DFT results

1. reduced-density amorphous InGaZnO4 (ρ = 4.75 g cm⁻³), O atom (bonded to 2 In and 1 Ga at 1.87 to 2.12 Å), quenched, defect-free, sample ID 5: HSE06 on r2SCAN geometries (remark: such values missed their lab check; a learned potential made the glass) ¹⁷O quadrupole coupling C_Q (eQV_zz/h) 5.39 MHz